Compound; System; Method; Remark; Result
the aqueous cleavage of the Si-N bond of SiF3-NHSiH3 (a cluster model of silicon nitride) by OH⁻; no further explicit waters, etchant at 1 mol/L, associative path; PBE0-D3(BJ)/SMD//B3LYP-D4; "this method missed its lab check; with so few waters the barrier may be far off; ωB97M-V's Si-N barriers are far below those from measured etch rates"; "largest free energy barrier at 25 °C measured from the reactants or any preceding minimum 107.0 kJ mol⁻¹; log10 k (Eyring, per bond, k in s⁻¹, 25 °C, 1 M etchant) -6.0"
Si–H bond scission by F⁻(aq) in the silicon model cluster SiH(SiH3)F–H; 3 further explicit waters, etchant at 1 mol/L, associative path; r²SCAN-D4/SMD//B3LYP-D4; this method missed its lab check; "largest free energy barrier at 25 °C measured from the reactants or any preceding minimum 70.0 kJ mol⁻¹; log10 k (Eyring, per bond, k in s⁻¹, 25 °C, 1 M etchant) 0.5"
oxidative attack of H2O2 on the Si–Si bond of Si(SiH3)F2–SiH3 (a cluster representing silicon) in water; 4 further explicit waters, etchant at 1 mol/L, multistep oxidation; ωB97M-V/C-PCM//B3LYP-D4; this method missed its lab check; "largest free energy barrier at 25 °C measured from the reactants or any preceding minimum 66.4 kJ mol⁻¹; log10 k (Eyring, per bond, k in s⁻¹, 25 °C, 1 M etchant) 1.2"
the aqueous cleavage of the Si-N bond of SiF3-NHSi(OH)3 (a cluster model of silicon nitride) by F⁻; 3 further explicit waters, etchant at 1 mol/L, an alternative to the lowest path found, associative path; LC-ωPBE-D3(BJ)/SMD//B3LYP-D4; "this method missed its lab check; ωB97M-V's Si-N barriers are far below those from measured etch rates"; largest free energy barrier at 25 °C measured from the reactants or any preceding minimum 66.7 kJ mol⁻¹
OH⁻ etching of the Si-H bond of the SiH2(CH3)-H cluster (model for H-rich SiC or SiCO) in water; 3 further explicit waters, etchant at 1 mol/L, associative path; ωB97M-V/SMD//B3LYP-D4; this method missed its lab check; "largest free energy barrier at 25 °C measured from the reactants or any preceding minimum 63.6 kJ mol⁻¹; log10 k (Eyring, per bond, k in s⁻¹, 25 °C, 1 M etchant) 1.6; log_10 of the per-bond second-order Eyring rate constant (M⁻¹ s⁻¹) at 25 °C in the dilute limit 1.6"
breaking of the Si–N bond of Si(NH2)2-NH by a water molecule with the aid of H3PO4 in aqueous medium (silicon nitride modeled as the ring cluster Si(NH2)2NH(SiH2NH)3); 3 further explicit waters, etchant at 1 mol/L, an alternative to the lowest path found, associative path; r²SCAN-D4/SMD//B3LYP-D4; "this method missed its lab check; ωB97M-V's Si-N barriers are far below those from measured etch rates"; largest free energy barrier at 25 °C measured from the reactants or any preceding minimum 62.3 kJ mol⁻¹
the aqueous cleavage of the Si-H bond of Si(OH)3-H by water (helped by H3PO4); 3 further explicit waters, etchant at 1 mol/L, associative path; LC-ωPBE-D3(BJ)/SMD//B3LYP-D4; this method missed its lab check; "largest free energy barrier at 25 °C measured from the reactants or any preceding minimum 100.6 kJ mol⁻¹; log10 k (Eyring, per bond, k in s⁻¹, 25 °C, 1 M etchant) -4.8"
aqueous cleavage of the Si-H bond of SiH2(NH2)-H (a cluster model of hydrogen-rich nitride or polysilazane) by HF; 3 further explicit waters, etchant at 1 mol/L, associative path; DLPNO-CCSD(T)/CBS//B3LYP-D4 plus ωB97M-V/SMD solvation; "this method missed its lab check; probably overstates the barrier, as another protonated group would leave first"; "largest free energy barrier at 25 °C measured from the reactants or any preceding minimum 113.5 kJ mol⁻¹; log10 k (Eyring, per bond, k in s⁻¹, 25 °C, 1 M etchant) -7.1"
HO2⁻ cleavage of the Si–N bond in Si(NH2)(OH)2–NH2 (Si3N4 cluster model) in aqueous solution, without O–O bond scission; 3 further explicit waters, etchant at 1 mol/L, a second alternative to the lowest path found, associative path; PBE0-D3(BJ)/SMD//B3LYP-D4; "this method missed its lab check; ωB97M-V's Si-N barriers are far below those from measured etch rates"; largest free energy barrier at 25 °C measured from the reactants or any preceding minimum 43.6 kJ mol⁻¹
aqueous Si-Si bond cleavage of Si(OH)-Si by HF2⁻ plus NH4⁺, ten-atom silicon cage capped with H, corner site, as on the (111) face (cluster model); 3 further explicit waters, etchant at 1 mol/L, its parts already together, associative path; LC-ωPBE-D3(BJ)/SMD//B3LYP-D4; this method missed its lab check; "largest free energy barrier at 25 °C measured from the reactants or any preceding minimum 95.0 kJ mol⁻¹; common logarithm of the transition-state theory (TST) rate per bond per second with 1 molar pre-associated etchant at 25 °C -3.8"
rupture of the Sc–O linkage of Sc(OH)2(H2O)–OSi(OH)3 (a molecular model of scandium silicate) on reaction with HCl in water; 3 further explicit waters, etchant at 1 mol/L, its parts already together, a path on which the metal first binds the new group; ωB97M-V/C-PCM//B3LYP-D4; "this method missed its lab check; the metal has fewer neighbors than in many solids, so may react far more easily than its film; the metal may hold too few waters; ωB97M-V's barriers on metals are below measured ones; forms with a further bridge, which can be much lower, were left out"; "largest free energy barrier at 25 °C measured from the reactants or any preceding minimum 61.6 kJ mol⁻¹; common logarithm of the transition-state theory (TST) rate per bond per second with 1 molar pre-associated etchant at 25 °C 2.0"
aqueous-phase hydrolysis of the Sc-O linkage by water in the ScCl2(H2O)-OSc(OH)2(H2O) cluster representing Sc2O3; 3 further explicit waters, in pure water, hydrolysis; PBE0-D3(BJ)/SMD//B3LYP-D4; "this method missed its lab check; the metal has fewer neighbors than in many solids, so may react far more easily than its film; the metal may hold too few waters; ωB97M-V's barriers on metals are below measured ones; forms with a further bridge, which can be much lower, were left out"; "largest free energy barrier at 25 °C measured from the reactants or any preceding minimum 49.9 kJ mol⁻¹; log10 of the per-bond transition state theory rate in s⁻¹ at 25 °C in pure H2O 4.1"
the aqueous cleavage of the Si-C bond of Si(OH)2-CH2 in the ring Si(OH)2CH2(SiH2CH2) (a cluster model of SiC or SiCO) by HF; 3 further explicit waters, etchant at 1 mol/L, an alternative to the lowest path found, dissociative path; PBE0-D3(BJ)/SMD//B3LYP-D4; "this method missed its lab check; rough, as a constrained structure stands in for a saddle"; largest free energy barrier at 25 °C measured from the reactants or any preceding minimum 109.5 kJ mol⁻¹
solution-phase oxidation by ClO⁻ of the Si–Si linkage in SiHF2–SiH3 (a cluster mimicking silicon, with water as solvent); 3 further explicit waters, etchant at 1 mol/L, an alternative to the lowest path found, multistep oxidation; DLPNO-CCSD(T)/CBS//B3LYP-D4 plus ωB97M-V/SMD solvation; "this method missed its lab check; rough, as a constrained structure stands in for a saddle; only the oxidant's O transfer was searched, and its Cl transfer may be much faster"; largest free energy barrier at 25 °C measured from the reactants or any preceding minimum 47.2 kJ mol⁻¹
H2O2-mediated cleavage of the Si-N bond of the silicon nitride cluster model SiF3-N(SiH3)2 in water, the O-O bond of H2O2 staying intact; 3 further explicit waters, etchant at 1 mol/L, a second alternative to the lowest path found, associative path; r²SCAN-D4/SMD//B3LYP-D4; "this method missed its lab check; ωB97M-V's Si-N barriers are far below those from measured etch rates"; largest free energy barrier at 25 °C measured from the reactants or any preceding minimum 44.4 kJ mol⁻¹
reaction of H2O2 with Ge(OGeH3)2(OH)–OGeH3 (model compound for GeO2) in water that cleaves the Ge–O linkage but not the reagent's O–O bond; 3 further explicit waters, etchant at 1 mol/L, associative path; r²SCAN-D4/SMD//B3LYP-D4; this method missed its lab check; "largest free energy barrier at 25 °C measured from the reactants or any preceding minimum 43.8 kJ mol⁻¹; log10 k (Eyring, per bond, k in s⁻¹, 25 °C, 1 M etchant) 5.1"
the aqueous oxidation of the Si-Ge bond of SiF3-Ge(GeH3)3 (a cluster model of SiGe) by HO2⁻; 3 further explicit waters, etchant at 1 mol/L, an alternative to the lowest path found, multistep oxidation; LC-ωPBE-D3(BJ)/SMD//B3LYP-D4; "this method missed its lab check; rough, as a constrained structure stands in for a saddle; ωB97M-V's barriers for Ge and SiGe are far above those from measured etch rates"; largest free energy barrier at 25 °C measured from the reactants or any preceding minimum 71.0 kJ mol⁻¹
Si–N bond-breaking reaction of Si(NHSiH3)(NH2)2-NHSiH3 (a cluster representing silicon nitride) with HF and HCl in water; 3 further explicit waters, etchant at 1 mol/L, its parts already together, associative path; ωB97M-V/C-PCM//B3LYP-D4; "this method missed its lab check; probably overstates the barrier, as another protonated group would leave first; ωB97M-V's Si-N barriers are far below those from measured etch rates"; "largest free energy barrier at 25 °C measured from the reactants or any preceding minimum 52.7 kJ mol⁻¹; common logarithm of the transition-state theory (TST) rate per bond per second with 1 molar pre-associated etchant at 25 °C 3.6"
aqueous cleavage of the Si-Si bond of SiH(OH)-SiH2 in the ring SiH(OH)(SiH2)5 (a cluster model of amorphous silicon) by HF; 3 further explicit waters, etchant at 1 mol/L, associative path; LC-ωPBE-D3(BJ)/SMD//B3LYP-D4; this method missed its lab check; "largest free energy barrier at 25 °C measured from the reactants or any preceding minimum 98.7 kJ mol⁻¹; log10 k (Eyring, per bond, k in s⁻¹, 25 °C, 1 M etchant) -4.5"
the aqueous cleavage of the Ge-Ge bond of GeH2(GeH3)-GeH3 (a cluster model of germanium) by HF2⁻; 6 further explicit waters, etchant at 1 mol/L, direct path with no adduct; r²SCAN-D4/SMD//B3LYP-D4; "this method missed its lab check; rough, as its top isn't a saddle; ωB97M-V's barriers for Ge and SiGe are far above those from measured etch rates"; "largest free energy barrier at 25 °C measured from the reactants or any preceding minimum 153.9 kJ mol⁻¹; log10 k (Eyring, per bond, k in s⁻¹, 25 °C, 1 M etchant) -14.2"
aqueous cleavage of the Si-O bond of Si(OH)F2-OH by F⁻ with NH4⁺; 3 further explicit waters, etchant at 1 mol/L, its parts already together, an alternative to the lowest path found, associative path; LC-ωPBE-D3(BJ)/SMD//B3LYP-D4; this method missed its lab check; largest free energy barrier at 25 °C measured from the reactants or any preceding minimum 63.8 kJ mol⁻¹
cleavage of Si(SiH3)F2-H at the Si-H bond by OH⁻ in the presence of N(CH3)4⁺ in aqueous solution, as a model of silicon; 3 further explicit waters, etchant at 1 mol/L, its parts already together, an alternative to the lowest path found, associative path; ωB97M-V/C-PCM//B3LYP-D4; "this method missed its lab check; rough, as a constrained structure stands in for a saddle"; largest free energy barrier at 25 °C measured from the reactants or any preceding minimum 75.7 kJ mol⁻¹
the aqueous cleavage of the Si-N bond of Si(NH2)3-N(SiH3)2 (a cluster model of silicon nitride) by HF with H3PO4; 3 further explicit waters, etchant at 1 mol/L, its parts already together, associative path; ωB97M-V/C-PCM//B3LYP-D4; "this method missed its lab check; probably overstates the barrier, as another protonated group would leave first; rough, as its top isn't a saddle; ωB97M-V's Si-N barriers are far below those from measured etch rates"; "largest free energy barrier at 25 °C measured from the reactants or any preceding minimum 124.1 kJ mol⁻¹; common logarithm of the transition-state theory (TST) rate per bond per second with 1 molar pre-associated etchant at 25 °C -9.0"
the aqueous cleavage of the Si-Si bond of SiH(OSiH3)2-SiH3 (a cluster model of silicon's native oxide) by HF2⁻ with NH4⁺; 3 further explicit waters, etchant at 1 mol/L, its parts already together, an alternative to the lowest path found, associative path; LC-ωPBE-D3(BJ)/SMD//B3LYP-D4; this method missed its lab check; largest free energy barrier at 25 °C measured from the reactants or any preceding minimum 92.6 kJ mol⁻¹
reaction of H2O2 with InCl2(H2O)–OIn(OH)2(H2O) (model compound for In2O3) in water that cleaves the In–O linkage but not the reagent's O–O bond; 3 further explicit waters, etchant at 1 mol/L, a path on which the metal first binds the new group; PBE0-D3(BJ)/SMD//B3LYP-D4; "this method missed its lab check; the metal has fewer neighbors than in many solids, so may react far more easily than its film; the metal may hold too few waters; ωB97M-V's barriers on metals are below measured ones; forms with a further bridge, which can be much lower, were left out"; "largest free energy barrier at 25 °C measured from the reactants or any preceding minimum 34.3 kJ mol⁻¹; log10 k (Eyring, per bond, k in s⁻¹, 25 °C, 1 M etchant) 6.8"
aqueous cleavage of the Ge-Ge bond of Ge(OH)2-Ge on an edge of a ten-atom cage cut from germanium and capped with H, as on a (100) face (a cluster model of germanium) by water; 3 further explicit waters, in pure water, an alternative to the lowest path found, direct path with no adduct; PBE0-D3(BJ)/SMD//B3LYP-D4; "this method missed its lab check; ωB97M-V's barriers for Ge and SiGe are far above those from measured etch rates"; largest free energy barrier at 25 °C measured from the reactants or any preceding minimum 124.4 kJ mol⁻¹
aqueous cleavage of the Si-C bond of Si(OH)-CH2 at a corner of the cage Si4(CH2)6, whose other corners bear H (a cluster model of SiC) by acid hydrolysis with H3O⁺; 3 further explicit waters, etchant at 1 mol/L, an alternative to the lowest path found, direct path with no adduct; r²SCAN-D4/SMD//B3LYP-D4; "this method missed its lab check; probably too high, as the hydronium must stay beside the bond"; largest free energy barrier at 25 °C measured from the reactants or any preceding minimum 156.1 kJ mol⁻¹
acidic hydrolysis of Si(SiH3)3–Br (a cluster model for Si after halogen-based etching) at its Si–Br bond by H3O⁺ in water; 6 further explicit waters, etchant at 1 mol/L, associative path; ωB97M-V/SMD//B3LYP-D4; "this method missed its lab check; probably too high, as the hydronium must stay beside the bond"; "largest free energy barrier at 25 °C measured from the reactants or any preceding minimum 36.7 kJ mol⁻¹; log10 k (Eyring, per bond, k in s⁻¹, 25 °C, 1 M etchant) 6.4; log_10 of the per-bond second-order Eyring rate constant (M⁻¹ s⁻¹) at 25 °C in the dilute limit 6.4"
hydrolysis of the Si–C bond in Si(OH)3-CH2SiH3 (a cluster model of SiC or SiCO) by water in aqueous solution; 6 further explicit waters, in pure water, associative path; LC-ωPBE-D3(BJ)/SMD//B3LYP-D4; this method missed its lab check; "largest free energy barrier at 25 °C measured from the reactants or any preceding minimum 185.3 kJ mol⁻¹; log10 of the per-bond transition state theory rate in s⁻¹ at 25 °C in pure H2O -19.7"
Si-O hydrolysis aided by H2NCH2CH2NH2 (aqueous, SiO2 modeled as the cluster Si(OSiH3)3-OH); 3 further explicit waters, etchant at 1 mol/L, a second alternative to the lowest path found, associative path; PBE0-D3(BJ)/SMD//B3LYP-D4; this method missed its lab check; largest free energy barrier at 25 °C measured from the reactants or any preceding minimum 70.3 kJ mol⁻¹
Si–O bond cleavage in Si(OSiH3)(OH)2-OSiH3 (a cluster model of SiO2) by HF2⁻ in aqueous solution; 4 further explicit waters, etchant at 1 mol/L, associative path; PBE0-D3(BJ)/SMD//B3LYP-D4; this method missed its lab check; "largest free energy barrier at 25 °C measured from the reactants or any preceding minimum 47.3 kJ mol⁻¹; log10 k (Eyring, per bond, k in s⁻¹, 25 °C, 1 M etchant) 4.5"
reaction in which H3PO4 cleaves the Sn–N bond of SnF3-NHSn(OH)3, a model fragment of an oxidised tin nitride surface, in an aqueous medium; 3 further explicit waters, etchant at 1 mol/L, a path on which the metal first binds the new group; LC-ωPBE-D3(BJ)/SMD//B3LYP-D4; "this method missed its lab check; the metal has fewer neighbors than in many solids, so may react far more easily than its film; the metal may hold too few waters; ωB97M-V's barriers on metals are below measured ones; forms with a further bridge, which can be much lower, were left out"; "largest free energy barrier at 25 °C measured from the reactants or any preceding minimum 98.1 kJ mol⁻¹; log10 k (Eyring, per bond, k in s⁻¹, 25 °C, 1 M etchant) -4.4"